HPd3Ta (I4mm)
functional: r2SCAN
density: 13.09 g/cm³
cohesive energy: 4.76 eV/atom
states at Fermi level: 0.42 per eV per atom

TiW4 (I4/m)
functional: r2SCAN
shear modulus: 112 GPa
Young's modulus: 295 GPa

CrVN2 (P63/mmc), (20-21) surface
functional: r2SCAN
surface energy: 2.8 J/m2

FeN4V3 (P6_3/mmc), neutral nitrogen vacancy defect (Va(N)), N-rich
functional: r2SCAN
formation energy: 2.1 eV

RaTe (Fm-3m), (100) surface
functional: the study of adsorption in HSE06+D4 (starting from r²SCAN+rVV10's structures)
adsorption energy of S by HSE06+D4: 0.16 eV

orthorhombic antiperovskite Ca3GeO (Pnma), hydrogen in an interstitial position (H(i))
functional: r²SCAN, against HSE06's band edges
defect's donor level, below the conduction-band bottom: 0.10 eV
defect's deepest level, from the nearer band edge: 0.10 eV
defect's acceptor level, above the valence-band top: 0.58 eV
formation energy of interstitial H⁺ at the valence-band top: 0.91 eV

Cs2RuIr3SiAs3 (P1)
functional: r2SCAN
formation energy: -0.6 eV/atom

BMn6Sn2 (Fm-3m)
functional: r2SCAN
volume: 15 Å³/atom

FO5SSb (P2_1/c)
functional: HSE06
theoretical band gap: 4.5 eV

Cd2GeO6Ti (P2_1/c)
functional: r2SCAN
net magnetic moment: 0.0 μB/atom

Fe4ZnGa (C2/m)
functional: r2SCAN
shear modulus: 72 GPa
Young's modulus: 187 GPa

BCr2O6V (P2_1/c), (210)-oriented surface
functional: r2SCAN
surface energy: 1.8 J/m2